First-principles data

Q: What does r2SCAN+rVV10 give for Cl6CsNbRb (P-31c)?
A: The field gradient Vzz (Cs) is 6.28 ×10²¹ V/m², the field gradient's asymmetry (Cs) is 0.18, the quadrupole coupling size (Cs) is 0.521 MHz, the highest NQR line (Cs) is 0.111 MHz, the field gradient Vzz (Rb) is 2.55 ×10²¹ V/m² and the field gradient's asymmetry (Rb) is 0.10.